Computed values

Within derived from G0W0@r²SCAN, ZrSn [F-43m] is found to have a bandgap calculated with G0W0 of 0.51 eV.
Within derived from G0W0@r²SCAN, BaGaSnH [P3m1] is found to have a bandgap calculated with G0W0 of 0.79 eV.
niobium oxyphosphate [Imm2] was studied in derived from G0W0@r²SCAN, where its bandgap calculated with G0W0 equals 5.39 eV.
Within derived from G0W0@r²SCAN, NaAsTe2 [R-3m] is found to have a bandgap calculated with G0W0 of 1.22 eV.
Within derived from G0W0@r²SCAN, thorium tritelluride [P2_1/m] is found to have a bandgap calculated with G0W0 of 1.28 eV.